Within ωB97X-D3(BJ), the gas-phase reaction RhCl(CO)<sub>2</sub> + HBr → RhBr(CO)<sub>2</sub> + HCl is found to have a Rh-Cl distance (reacting bond in the first reactant) of 2.24 Å, a Rh-Cl Mayer bond order (reacting bond in the first reactant) of 0.84, a Hirshfeld charge on the Rh in the first reactant of 0.27 e, a H-Br distance (reacting bond in the second reactant) of 1.42 Å and a H-Br Mayer bond order (reacting bond in the second reactant) of 0.99.
the encounter complex in the gas-phase protolytic reaction of RhCl3 with H2O2 yielding Rh(OOH)Cl2 and HCl (singlet) was studied in ωB97X-D3(BJ), where its Rh-Cl distance (bond that the reaction breaks) equals 2.20 Å, its Rh-Cl Mayer bond order (bond that the reaction breaks) equals 1.00, its H-O distance (bond that the reaction breaks) equals 0.98 Å, its H-O Mayer bond order (bond that the reaction breaks) equals 0.92, its Rh-O distance (bond that the reaction forms) equals 2.15 Å and its Rh-O Mayer bond order (bond that the reaction forms) equals 0.37.
Within ωB97X-D3(BJ), the gas-phase protolysis RhCl(PF3)2 + (CH3)2NNH2 → Rh(CH3N(CH3)NH)(PF3)2 + HCl is found to have a Rh-Cl distance (reacting bond in the first reactant) of 2.26 Å, a Rh-Cl Mayer bond order (reacting bond in the first reactant) of 0.86, a Hirshfeld charge on the Rh in the first reactant of 0.13 e, a H-N distance (reacting bond in the second reactant) of 1.01 Å and a H-N Mayer bond order (reacting bond in the second reactant) of 0.99.